DFT results

At the r2SCAN level, oxygen-vacancy–sulfur complex near the interface of an amorphous Al$_{2}$O$_{3}$ film on amorphous In$_{3}$GaZn$_{2}$O$_{8}$ (depth in a-In$_{3}$GaZn$_{2}$O$_{8}$ = 0.4 Å, relative to interface 1) (remark: one site in one model; one charge is only metastable; the glass itself may hold the carrier; the passivant doesn't stay bonded at the defect; includes a wider rearrangement of the stack; an unsure charge correction; the same calculation in HSE06 missed its lab check) shows a transition level above valence band of amorphous In3GaZn2O8 (+4/+3) of 1.46 eV.
At the HSE06 level, oxygen vacancy near the a-HfO$_{2}$/a-In$_{3}$GaZn$_{2}$O$_{8}$ interface (depth in a-In$_{3}$GaZn$_{2}$O$_{8}$ = 2.9 Å, relative to interface 1) (remark: one site in one model; one charge is only metastable; the glass itself may hold the carrier; this method missed its lab check) shows a transition level above valence band of amorphous In3GaZn2O8 (+1/0) of 2.33 eV.